First-principles data

| formula | space group | case | functional | remark | result |
|---|---|---|---|---|---|
| SnO2 | P6222 | at 4 GPa | DFT-PBEsol | doubtful | hole mass (harmonic mean over directions) 6.943 m_e |
| AlGaN2 | P3m1 | - | DFT-PBE | - | hole mass (harmonic mean over directions) 0.661 m_e |
| Sr2CaHf3O9 | P4/mmm | - | DFT-r2SCAN | doubtful | hole mass (harmonic mean over directions) 1.325 m_e |
| Mo2S3Se | - | 2D sheet, uniaxial strain of +1.5% parallel to the shortest primitive vector, no Poisson relaxation | DFT-PBE | - | hole mass (harmonic mean over directions) 2.778 m_e; energy relative to the unstrained cell 2.429 meV/atom; uniaxial stress, positive in tension 1.781 N/m |
| CdZrO2Br2 | P4mm | - | r2SCAN+rVV10 | doubtful | hole mass (harmonic mean over directions) 1.562 m_e |
| chalcopyrite LiInS2 | - | - | DFT-PBE | - | hole mass (harmonic mean over directions) 0.605 m_e; shear modulus (Hill average) 16.91 GPa; Young's modulus (Hill average) 44.02 GPa; elastic constant C11 47.81 GPa; elastic constant C12 27.95 GPa |
| InBr3 | R-3c | - | PBEsol+D3(BJ) | - | hole mass (harmonic mean over directions) 0.630 m_e |
| BaSrHfZrO6 | Pmmm | uniaxially strained by +0.5% along [001] | DFT (LDA) | doubtful | hole mass (harmonic mean over directions) 1.197 m_e |
| HfGeO4 | Cmmm | - | BLYP | - | hole mass (harmonic mean over directions) 1.830 m_e; shear modulus (Hill average) 107.1 GPa; Young's modulus (Hill average) 271.6 GPa; Poisson's ratio (Hill average) 0.268; longitudinal speed of sound in a polycrystal 6.716 km/s |
| GeSi4C7 | P-6 | shear strain of +1.5% between the [11-20] and [1-100] directions | GFN1-xTB (tight binding) | doubtful | hole mass (harmonic mean over directions) 0.628 m_e |
| HfTi2SiO8 | Pmmm | external pressure of 5 GPa | DFT-PBE | - | hole mass (harmonic mean over directions) 2.237 m_e |
| elpasolite Cs2KInF6 | Fm-3m | +4.5% shear strain between [110] and [001] | DFT-PBE | doubtful | hole mass (harmonic mean over directions) 6.819 m_e |
| ScInGa2O6 | R3 | +1.5% biaxial strain in the (0001) plane, other dimensions held | DFT (LDA) | - | hole mass (harmonic mean over directions) 2.024 m_e |
| ZrGeSi2O8 | C2 | - | DFT-PBE | doubtful | hole mass (harmonic mean over directions) 3.196 m_e |
| GeSnSeTe | R3m | - | DFT-PBE | doubtful | hole mass (harmonic mean over directions) 0.166 m_e |
| Ga3SbN4 | Cm | - | WC | doubtful: the gap is so narrow that the bands may be inverted | hole mass (harmonic mean over directions) 0.867 m_e |